aqueous equilibrium [As(C2H4NO2)(OH)5]⁻ ⇌ [AsO3(C2H4NO2)]²⁻ + 2 H2O + H⁺, ligand, in any protonation state: glycinate | PBE0-D3(BJ)/SMD//B3LYP-D4 with 12 explicit outer waters (remark: the same calculation in ωB97M-V/SMD missed its lab check; the method's mean absolute error on like measurements is 2.2 log units) | ionisation constant pKa at 25 °C 4.5
uncovered (111) face of iridium, band of the Ir-Si stretch of Si bonded to three C and Ir (mixed with the skeletal bend at Si bonded to three C and Ir; one mode per cell) at the reacting site before the step SiMe3* → SiMe2* + Me* (earlier: SiMe3(NMe2) dissociates at its bond to NMe2), 1.0 nm² cell | r²SCAN+rVV10 (remark: such values missed their lab check in r2SCAN+rVV10) | harm. freq. 312 cm-1 | harmonic frequency with H replaced by D 285 cm-1
fluorinated (-111)-oriented slab of monoclinic HfO2 with 18.3 × 10¹⁴ fluorine atoms per cm², reaction Hf* + F* + SiCl4(g) → HfCl* + SiFCl3(g) at a top Hf atom (originally bonded to 6 F; already out on the surface, 6.3 Å from its lattice site), in a rebuilt form of the surface, 1.31 nm² cell | RPBE//r²SCAN+rVV10 (remark: not checked against measurements; the surface has many rebuilt forms, and lower ones may exist; the surface is metastable, as it has a lower form) | reaction energy of ligand uptake -0.15 eV
amorphous mixed oxide of indium, gallium and zinc in the atomic proportions 1:3:2, O atom (neighbours Ga at 1.84 Å (which has 4 O), Ga at 1.88 Å (4 O), Ga at 1.98 Å (5 O), In at 2.53 Å (6 O); 2.4 Å from the defect) at an O vacancy (charge +2; the missing O was bonded to 1 In, 2 Ga and 1 Zn; nearest metals In at 2.1 Å, Zn at 2.3 Å, Ga at 2.4 Å, Ga at 2.4 Å and In at 2.8 Å) | r²SCAN ΔSCF (remark: not checked against measurements; a learned potential made the glass; without the cell's charged background, about 0.2 eV higher per unit of positive charge) | O 1s chemical shift in binding energy, referenced to the average of all O sites in the defect-free film 0.78 eV
gaseous SiH2ClI, name: chloroiodosilane | binary-encounter-Bethe (BEB) theory on G0W0 levels//ωB97X-D3(BJ) (remark: not checked against measurements) | total electron impact ionisation cross-section at 12 eV 0.687 Å² | total electron impact ionisation cross-section at 15 eV 2.64 Å² | total electron impact ionisation cross-section at 20 eV 5.94 Å² | total electron impact ionisation cross-section at 30 eV 10.0 Å² | total electron impact ionisation cross-section at 50 eV 12.5 Å² | total electron impact ionisation cross-section at 70 eV 12.6 Å²
gas-phase dissociative ionization e⁻ + Se(OH)(OtBu) → Se(OH) + OtBu⁺ (rearranged) + 2 e⁻ | CCSD(T)//ωB97X-D3(BJ) (remark: not checked against measurements) | thermodynamic threshold energy at 0 K 8.53 eV
Ge–Ge bond rupture on OH⁻ attack in aqueous medium (germanium represented by the cluster Ge(GeH3)2F–GeH3), 3 further explicit waters, etchant at 1 mol/L, associative path | PBE0-D3(BJ)/SMD//B3LYP-D4 (remark: this method missed its lab check; no saddle was found, so a constrained structure stands in for it) | ΔG‡(TS1) vs. separated reactants (Ge–O formation, 25 °C) 31.5 kJ mol⁻¹ | G_rel of the second TS (Ge–Ge bond rupture, 25 °C, zero at the isolated reactants) 78.5 kJ mol⁻¹
uncovered (110) face of tantalum, surface Ta atom (bonded to 10 Ta, and to As of the adsorbate; 0.1 Å above the adsorbate-free surface's top heavy atom) beside reacted AsH3 (split into As (on Ta) and 3 × H (on Ta)), coverage 0.81 per nm² | PBEsol ΔSCF on r²SCAN+rVV10 geometries (remark: its lab check passed, but had no case like this; other products may be lower) | Ta 4f7/2 binding energy (referenced to the Fermi level, calibrated to one measured line) 22.06 eV | Ta 4f7/2 CLS relative to the substrate component 0.49 eV
crystalline InGaZnO4 (R3m) containing 4.9×10²⁰ cm⁻³ of substitutional Nb on 4% of the Ga positions, crystal with Ga and Zn in separate layers, periodic array of neutral dopants, at the undoped r2SCAN lattice, site symmetry m, no spin-orbit coupling | r²SCAN (remark: not checked against measurements) | height of the Fermi level above the conduction band bottom for rigid-band doping of the pure crystal to the same free-electron density 1.135 eV | density of states at the Fermi energy for a rigid-band model of the pristine host with equal electron density 1.7e+21 per eV per cm³
m-HfO2(010) between Pt(111) electrodes, O atom (bonded to 1 Si at 1.75 Å and 3 Hf at 2.17 to 2.35 Å; bonded to the added Si; 4.1 Å into the monoclinic HfO2(010) from the electrode's outer plane) at Si on Hf's site (3.2 Å into the monoclinic HfO2(010) from the electrode's outer plane) in a stack | PBEsol ΔSCF on r²SCAN geometries (remark: atoms' shifts narrowly missed their lab check; one small model of the interface; atoms move off their sites) | O 1s core-level shift relative to the same atom in the defect-free structure 1.28 eV | contribution of initial-state effects to the oxygen 1s XPS shift compared with the same atom without the defect 1.08 eV | ΔEB^final(O 1s), screening term only, vs. the same atom without the defect 0.20 eV
clean (001) surface of monoclinic HfO2, ordered monolayer of the carboxylic acid C13H10O2 (R-COOH → RCOO* + H*, R = biphenyl-4-yl, H* on a surface anion), 3.79 molecules per nm², 2 per cell | r²SCAN+rVV10 on rev-vdW-DF2 geometries (remark: this kind of calculation missed its lab check; such changes were mostly too negative; the surface may rebuild to a lower form; includes a rearrangement of the surface) | vacuum level shift ΔE_vac on coating, excluding band bending -2.49 eV
polar orthorhombic (Pca21) HfO2 with Nd on 6.25% of the cation sites and compensating vacancies on 1.56% of the O sites, clamped to the polar phase's (001) plane at -2% biaxial strain, in its own lowest orientation, one quasi-random Hf30Nd2O63 cell | r²SCAN+rVV10 | average Bader charge of Nd 2.20 e | average Bader charge of Hf 2.72 e | average Bader charge of O -1.37 e